Simulation summary

Formula; Symmetry; Case; Functional; Remark; Result
V2AlC; P63/mmc; Os migration by the vacancy mechanism, on Al's site, paired with a vacancy of Al; r2SCAN; "this method missed its lab check; diffusion in real samples may be far faster"; Q with thermal equilibrium vacancies (relative to bulk Al) 4.36 eV
pristine (100) face of TiC; -; ordered monolayer of the phosphonic acid C8H19O3P (R-PO(OH)2 → RPO3H* + ½ H2, R = octyl), molecular coverage 3.06 nm⁻², 2 per periodic cell; r2SCAN+rVV10 on rev-vdW-DF2 geometries; not checked against measurements; "per-molecule reaction energy ΔEr (from the uncoated surface and gaseous reactant, ΔEr < 0 favorable) -2.37 eV; Φ_bare 4.55 eV"